Computed values

Formula	Symmetry	Method	Result
In3AlSbP3	Pmm2, no. 25	rev-vdW-DF2	lowest optical phonon frequency at Γ (imaginary shown as negative) 59.96 cm^-1
double perovskite Ba2ScNbO6	-	DFT (LDA)	calculated E_gap 2.65 eV